compound	case	functional	remark	lg(k/s⁻¹) for the reaction starting from the adsorbed state, 250 °C
amorphous SiO2 film surface with an areal OH density of 4.1/nm²	reaction [C4H12NSi]* + Ru(PhEt)(Et-chd) → [C4H12NSi]Ru(PhEt)* + Et-chd (Ru(PhEt)(Et-chd) = (1-ethyl-1,4-cyclohexadiene)(ethylbenzene)ruthenium) at a full inhibitor layer of bis(dimethylamino)dimethylsilane (bound by SiMe2(NMe2)2 + H* → SiC4H12N* + C2H7N; 2.1 per nm²), A = 1.45 nm², P = 10 Pa	transition-state theory on optB88-vdW//r2SCAN+rVV10	not checked against measurements; a spectator ligand has slipped on or left its metal; from a constrained structure, not a true saddle; one patch of a glass that a learned potential made; the slab has a lower form; the true top may be higher; with estimated vibrations	-21.4